With r2SCAN, we obtain for a neutral Ga-on-Al antisite in LaPdGa2Al4 in P4/mmm (32-atom cell) a mean outward shift of the defect site's first shell of neighbours of 0.005 Å and a largest shift of a host atom of 0.034 Å.

With r2SCAN, we obtain for a neutral missing Ga atom (V(Ga)) in FeInGaO4 in Imma, No. 74 (28-atom cell) a mean outward shift of the defect site's first shell of neighbours of 0.239 Å and a largest shift of a host atom of 0.272 Å.

With r2SCAN, we obtain for a neutral missing Cu atom (V(Cu)) (site 3 of 3) in PtCu6 in I4/mmm, No. 139 (35-atom cell) a mean outward shift of the defect site's first shell of neighbours of -0.056 Å and a largest shift of a host atom of 0.121 Å.

Calculations on a neutral missing Ru atom (V(Ru)) in RuCo2Cu in P4/mmm, No. 123 (32-atom cell) with r2SCAN yield a mean outward shift of the defect site's first shell of neighbours of -0.033 Å and a largest shift of a host atom of 0.078 Å.

Calculations on a neutral missing Al atom (Va(Al)) (14-fold site) in V2Al3 in C2/m, No. 12 (30-atom cell) with r2SCAN yield a mean outward shift of the defect site's first shell of neighbours of -0.024 Å and a largest shift of a host atom of 0.293 Å.

Calculations on neutral antisite Si on the Co sublattice (Si(Co)) in Co2AlSi in Fm-3m, No. 225 (32-atom cell) with r2SCAN yield a mean outward shift of the defect site's first shell of neighbours of 0.082 Å and a largest shift of a host atom of 0.088 Å.

Calculations on a neutral missing Zr atom (V(Zr)) in K2ZrF6 in C2/c, No. 15 (54-atom cell) with HSE06 yield a mean outward shift of the defect site's first shell of neighbours of -0.077 Å and a largest shift of a host atom of 1.286 Å.

With r2SCAN, we obtain for a neutral missing Ag atom (V(Ag)) in La2NiAg in P2_1/m, No. 11 (32-atom cell) a mean outward shift of the defect site's first shell of neighbours of -0.023 Å and a largest shift of a host atom of 0.053 Å.

Calculations on a neutral missing Ag atom (V(Ag)) (site 2 of 2) in Ag2CuPTe4 in I-4, No. 82 (32-atom cell) with r2SCAN yield a mean outward shift of the defect site's first shell of neighbours of -0.169 Å and a largest shift of a host atom of 0.197 Å.

With r2SCAN, we obtain for a neutral missing Se atom (V(Se)) in ordered PbSe0.25Te0.75 in Pm, No. 6 (32-atom cell) a mean outward shift of the defect site's first shell of neighbours of -0.095 Å and a largest shift of a host atom of 0.399 Å.

With r2SCAN, we obtain for a neutral missing Ge atom (V(Ge)) (next to 1 Ge, 3 Pd and 5 Zr) in Zr2PdGe2 in C2/m, No. 12 (30-atom cell) a mean outward shift of the defect site's first shell of neighbours of -0.106 Å and a largest shift of a host atom of 0.362 Å.

With PBEsol, we obtain for a neutral H vacancy (12-fold site) in Eu2H3Cl in P-3m1 (24-atom cell) a mean outward shift of the defect site's first shell of neighbours of -0.012 Å and a largest shift of a host atom of 0.078 Å.